Crystal	Space group	Theory	Result	expt.
ThNiSb	Pnma	DFT (r2SCAN)	crystal density 9.96 g cm⁻³; decomposition energy (negative if stable) 48 meV per atom; cohesive energy per atom 5.23 eV per atom; Fermi-level density of states 0.82 per eV per atom	-
Cs2Co2Sn3O10	C2/m	DFT (r2SCAN)	crystal density 6.64 g cm⁻³; decomposition energy (negative if stable) 73 meV per atom; cohesive energy per atom 4.49 eV per atom	-
Mn2CuGa	P4/nmm	r2SCAN+rVV10	crystal density 7.50 g cm⁻³; cohesive energy per atom 3.69 eV per atom; Fermi-level density of states 0.48 per eV per atom	-
C2HO2NS2	P2_1/c	r2SCAN+D4	crystal density 1.90 g cm⁻³; decomposition energy (negative if stable) 140 meV per atom	-
vacancy-ordered double perovskite Rb2TiCl6	Fm-3m	r2SCAN+rVV10	crystal density 3.00 g cm⁻³; decomposition energy (negative if stable) -123 meV per atom; cohesive energy per atom 3.80 eV per atom	density = 2.92 g/cm³ (298 K)
ordered Sn0.5Ge0.5F4	Amm2	r2SCAN+rVV10	crystal density 4.50 g cm⁻³; cohesive energy per atom 4.05 eV per atom	-
MnO2	P-31m	r2SCAN+U	crystal density 5.32 g cm⁻³	MnO2 (pyrolusite, P42/mnm): density = 5.234 g/cm³ (X-ray)
Cs2MnCrS4	C2	DFT (r2SCAN)	crystal density 3.29 g cm⁻³; cohesive energy per atom 3.68 eV per atom	-
AlP	I-43d	DFT (r2SCAN)	crystal density 2.43 g cm⁻³; decomposition energy (negative if stable) 248 meV per atom; cohesive energy per atom 3.99 eV per atom	AlP (F-43m): cohesive energy = 198 kcal/mol; AlP (zincblende, F-43m): density = 2.42 g/cm³ (298 K)
Cs3I2Cl3	P4/mmm	r2SCAN+rVV10	crystal density 3.51 g cm⁻³; decomposition energy (negative if stable) 40 meV per atom; cohesive energy per atom 2.87 eV per atom	-
TlZnCl4	P1	rev-vdW-DF2	crystal density 4.34 g cm⁻³	-
ZnWTeO6	P2_12_12	DFT (r2SCAN)	crystal density 6.62 g cm⁻³; decomposition energy (negative if stable) 46 meV per atom; cohesive energy per atom 4.93 eV per atom	-
CsZnFeTe3	Ama2	r2SCAN+rVV10	crystal density 5.21 g cm⁻³; decomposition energy (negative if stable) 45 meV per atom; cohesive energy per atom 3.06 eV per atom	-
Cs2CoFe2O6	I-42d	r2SCAN+U	crystal density 4.11 g cm⁻³; decomposition energy (negative if stable) 26 meV per atom	-
LiNiInF6	P321	r2SCAN+U	crystal density 4.69 g cm⁻³; decomposition energy (negative if stable) 2 meV per atom	-
LiFeI4	P-42c	r2SCAN+rVV10	crystal density 4.20 g cm⁻³; decomposition energy (negative if stable) 1 meV per atom; cohesive energy per atom 2.71 eV per atom	-